Computed values

| Formula | Symmetry | System | Method | Remark | Result | lab value |
|---|---|---|---|---|---|---|
| orthorhombic Cu₂HgSiS₄ | Pmn2₁ | Mn_{Hg} center, 1 in 4 | BEEF-vdW | - | net spin magnetisation per cell 5.002 μ_B; maximum atom-resolved spin moment 4.265 μ_B | - |
| monoclinic MgY₂HfO₆ | P2₁/c | - | MS0 | - | harmonic mean of the directional hole effective masses 1.246 m0 | - |
| tetragonal CoPtCu₂ | I-4m2 | - | MACE-MPA-0 (machine-learned potential) | without LO-TO splitting | ω_max(Γ) 210 cm⁻¹ | - |
| tetragonal Nb₅Mo | P4/mmm | - | DFT-HSE06 | - | average DOS within approximately ±0.2 eV of the Fermi level 0.982 states/eV per atom | - |
| orthorhombic CaPtH₄(100) | Immm | 3.9 Å film | DFT (LDA) | doubtful: it includes the strain energy of another functional's geometry | surface energy σ 0.57 J/m² | - |
| trigonal ordered MoS₁.₅Te₀.₅ | P-3m1 | Se_{Te} center, 1 in 6 | r²SCAN+D3(BJ) | - | theoretical widest gap in the density of states around EF 0.344 eV; theoretical E_LUMO − E_HOMO 0.344 eV | - |
| tetragonal YTiGe | I4/mmm | - | r²SCAN+D3(BJ)-ATM | - | average DOS within approximately ±0.4 eV of the Fermi level 0.522 states/eV per atom; spin polarisation near the Fermi level 27.45 %; maximum atom-resolved spin moment 1.097 μ_B | - |
| cubic Na₃TeF | Pm-3m | I_{Te} center, 1 in 8 | MS-PBEl | - | theoretical widest gap in the density of states around EF 2.779 eV; theoretical E_LUMO − E_HOMO 0.000 eV | - |
| triclinic Zr₂Pd₃Te₁₀ | P-1 | neutral v_{Te} center (site 1 of 5), 30-atom cell | rVV10 | - | average displacement of first-nearest-neighbor atoms away from the defect site 0.318 angstrom; largest displacement of a host atom 0.727 angstrom | - |
| rhombohedral Pt₂Au₂Mg₃Ag | R-3m | - | DFT-r2SCAN | doubtful | average DOS within approximately ±0.4 eV of the Fermi level 0.388 states/eV per atom | - |
| tetragonal ordered HgS₀.₅Te₀.₅ | P-4m2 | P_{Te} center, 1 in 8 | DFT-HSE06 | - | theoretical E_LUMO − E_HOMO 0.000 eV | - |
| rhombohedral LaIrNi₂(11-20) | R3m | 6.3 Å film | DFT-PBEsol | - | electron work function 3.85 eV | - |
| Ti3Ir2NiInAl2 | Amm2 | neutral Ni-on-Ir antisite, 27-atom cell | HISS | - | average DOS within approximately ±0.4 eV of the Fermi level 0.218 states/eV per atom | - |
| tetragonal Ti₃Pd₅ | P4/mmm | Mg_{Pd} center (next to 5 Pd and 5 Ti), 1 in 20 | DFT-PBEsol | - | average DOS within approximately ±0.4 eV of the Fermi level 0.774 states/eV per atom | - |
| orthorhombic Ir₂Si | Pnma | - | N12-SX | - | average DOS within approximately ±0.4 eV of the Fermi level 0.298 states/eV per atom | - |
| orthorhombic HfNiSi₃ | Cmmm | - | DFT-r2SCAN | - | formation enthalpy -0.54 eV/atom | - |
| tetragonal SiO₂ | I-42d | Fe_{Si} center, 12.5% Fe | r²SCANh | - | theoretical widest gap in the density of states around EF 2.312 eV; theoretical E_LUMO − E_HOMO 1.871 eV; net spin magnetisation per cell 4 μ_B; maximum atom-resolved spin moment 3.187 μ_B | undoped SiO2 (amorphous): band gap 8.9 eV (approximate) |
| CsYCdBr6 | P312 | - | DFT-HSE06 | - | average electron effective mass 0.62 m0 | - |
| monoclinic Ba₄PbSeI₂ | P2/m | Cl_{I} center (site 1 of 2), 1 in 8 | DFT-HSE06 | - | ΔE_sub -0.48 eV | - |
| orthorhombic Zr₄N(110) | Cmce | 11.1 Å film | DFT-r2SCAN | - | mean nearest-neighbour distance 2.207 angstrom; slab thickness between the outermost nuclei 9.769 angstrom; smallest interatomic separation 2.069 angstrom | - |
| rhombohedral Mg₄Au₂Zn | R-3m | - | rev-vdW-DF2 | - | average DOS within approximately ±0.4 eV of the Fermi level 0.289 states/eV per atom | - |
| tetragonal Ir₅Rh₄(001) | I4/mmm | 7.6 Å film | DFT-PBEsol | - | electron work function 5.50 eV | - |
| rhombohedral IrPt₃Ni₃(10-11) | R-3 | 11.0 Å film | HISS | - | theoretical electronic band gap 0.00 eV | - |
| tetragonal MgIrGe(100) | P4/nmm | 10.2 Å film | DFT-r2SCAN | - | average DOS within approximately ±0.2 eV of the Fermi level 0.366 states/eV per atom | - |